Computed values

Calculations on Ca₂Au₂Pb(1 0 0) surface [P4/mbm] (top layer Au, then Ca) with DFT (r2SCAN) yield a work function of 3.6 eV. With r2SCAN+rVV10, we obtain for a neutral Si vacancy (VSi) in Ag₂CdSiTe₄ [I4̄2m] (Si-rich) a formation enthalpy of 2.4 eV. With DFT (r2SCAN), we obtain for Bi₂FeO₆ [P4₂/mnm] a formation energy from the elements of -1.1 eV atom⁻¹. With hybrid DFT (HSE06), we obtain for juangodoyite Na₂Cu(CO₃)₂(0 0 1) surface (top layer NaO, then CO, from the bulk band edges) an ionization potential (IP) of 7.0 eV. Calculations on SrGaTeO₅(0 0 1) surface [C2/c] (top layer half a plane of Te, then O) with DFT (r2SCAN) yield a direction-averaged surface stress (tensile positive) of -0.6 N/m. With r2SCAN+U, we obtain for rutile-type MnF₂(1 1 0) surface (top layer F, then Mn₂F₂) a magnetic moment within the atomic spheres of the uppermost Mn atoms of 4.17 Bohr magnetons. Calculations on a Se vacancy (VSe) in PdSe [P4₂/mbc] (site 8g at 0.4 0.9 0.25, in the growth that favours it most) with r2SCAN with HSE06 band edges (remark: further charges may be stable) yield a defect formation energy with E_F halfway between the VBM and CBM of 2.08 eV. With DFT (r2SCAN), we obtain for WNiP₂(0001) surface [P6₃/mmc] (top layer half a plane of Ni, then P) a surface energy of 1.9 J m-2. With DFT (r2SCAN), we obtain for the (001) surface of LiYbAs [Pnma] (ending in Li over As) an out-of-plane displacement of outer lithium atoms (positive away from the slab centre) of 0.82 angstrom. With r2SCAN+rVV10, we obtain for a random alloy of WTe1.5Se0.5 [P63/mmc] a cell volume per atom of 25 Å^3/atom. Calculations on Hf₂NbSe₆ [C2/m] with r2SCAN+rVV10 yield a nearest-neighbour Nb–Se distance of 2.61 angstrom and a nearest-neighbour Hf–Se distance of 2.65 angstrom. With RPA+ on r2SCAN's orbitals, we obtain for Ti vacancy (V_Ti) diffusion in anatase TiO₂ (q = -4) (remark: not checked against measurements) a migration energy for a single jump over the shortest distance (3.05 Å) of 1.83 eV. With DFT (r2SCAN), we obtain for the (110) surface of CrAu4 [I4/m] (ending in Au over Au and Cr) a surface energy of 1.2 J m-2. With r2SCAN with HSE06 band edges, we obtain for K on Ba's site in Ba2Mg(BO3)2 [R-3m] (remark: further charges may be stable) a zero-phonon transition energy for electron capture by the q = 0 defect of 5.67 eV, a structural relaxation energy after a defect of charge 0 captures an electron of 1.05 eV, an average vibrational quantum for electron capture by a centre of charge 0 of 79 meV, a lower bound on the electron–phonon coupling strength (Huang–Rhys S) for electron capture at defect charge 0 of 13.3, a classical energy barrier to non-radiative electron capture by the defect in charge state 0 of 5.06 eV and an emission maximum assuming radiative electron capture by a center of charge 0 of 4.62 eV. Calculations on the (0001) surface of SrGa2Sb2O7 [R32] (ending in half a plane of Sr over 3 O, from the bulk band edges) with DFT (r2SCAN) yield an E_vac − E_CBM of 1.1 eV. Calculations on Li on Sr's site in Sr3Ga2P4 [C2/c] (site 4e at 0 0.1 0.25, in the growth that favours it most) with r2SCAN with HSE06 band edges yield a formation energy in the +1 charge state with the Fermi level at the valence band maximum of 0.77 eV and a formation energy in the -1 charge state with the Fermi level at the valence band maximum of 1.39 eV. With DFT (r2SCAN), we obtain for LaOs₂B₂(1 1 1) surface [Fddd] (top layer La, then B) a surface energy of 1.7 J m-2. Calculations on the (010) surface of BaZnF4 [Cmc21] (ending in F over F and Ba, from the bulk band edges) with DFT (r2SCAN) yield an E_vac − E_CBM of 2.2 eV. Calculations on Mg in dilute solid solution in double hexagonal close-packed La with DFT (r2SCAN) (remark: it replaces La) yield an enthalpy of dissolution of the solute from its elemental form of -0.15 eV, a dissolution energy at saturation of 0.17 eV and a ΔV on adding the solute of -17.2 Å³ per solute atom. With r2SCAN+rVV10 with HSE06 band edges, we obtain for a vanadium substitutional on Sb in BiSbTe₃ [R3m] (in the growth that favours it most) a formation energy in the 0 charge state with the Fermi level at the valence band maximum of 0.55 eV and a formation energy in the -1 charge state with the Fermi level at the valence band maximum of 0.62 eV. With hybrid DFT (HSE06), we obtain for Rb₂Gd₄Cu₄S₉(1 0 0) surface [C2/m] (top layer half a plane of S, then Rb, from the bulk band edges) an ionization potential (IP) of 4.6 eV. With r2SCAN with HSE06 band edges, we obtain for Hf vacancy in MgHf2O5 [Cmcm] a no. of unpaired e⁻ (charge -4) of 0.00. Calculations on the (0001) surface of CaMn8S16 [P-3m1] (ending in 4 S over 4 Mn) with r2SCAN+rVV10 yield a magnetic moment within the atomic spheres of the uppermost Mn atoms of 3.22 Bohr magnetons. With r2SCAN with HSE06 band edges, we obtain for an O self-interstitial (Oᵢ) in Ba₂Bi₂O₅ [P2₁/c] (in the growth that favours it most) (remark: further charges may be stable) a formation energy in the 0 charge state with the Fermi level at the valence band maximum of 1.14 eV and a formation energy in the -2 charge state with the Fermi level at the valence band maximum of 3.98 eV.